According to PBEsol, the point defect Ar$_{\mathrm{i}}$ in hexagonal La$_2$O$_3$ in P$\bar{3}$m1, #164 (in the lowest-energy configuration along its migration path) (remark: a rival form or path lies close; not checked against measurements) has a relaxation volume (charge 0) of 12.3 Å³.
According to RPBE ΔSCF on r²SCAN+rVV10 geometries, a C atom (in C6H15NSi; bonded to 3 H and C; one of 4 alike) of reacted SiH3(NiPr2) (split into C6H15NSi (on Co) and 2 × H (on Co)) on pristine Co(0001) (adsorbate coverage of 1.19 per nm²) (remark: not checked against measurements; other products may be lower; the hole is probably overscreened in this small cell; a charge-transfer final state, so the main line may lie higher) has a core-level C 1s binding-energy shift (relative to C bonded to 3 H and C in gaseous SiH3(NiPr2), after adding the adsorbate-free surface's work function) of -0.16 eV.